DFT results

Task: estimate the PBEsol result for TiZrSi₂ in Cmmm, no. 65.
Answer: D(E) averaged from about 0.2 eV below to about 0.2 eV above E_F 0.557 states/eV per atom

Task: estimate the PBE result for FeCo in Cmmm, no. 65 (-2% (001) biaxial strain).
Answer: D(E) averaged from about 0.2 eV below to about 0.2 eV above E_F 0.873 states/eV per atom, degree of spin polarisation around E_F -61.96 %, highest spin magnetic moment among all atomic sites 2.579 μ_B, strain energy 11.53 meV per atom and average of the two in-plane principal stresses (tension taken as positive) -8.335 GPa
Experimentally, unstrained FeCo (Pm-3m) has an ordered moment of 2.9 μB (for Fe).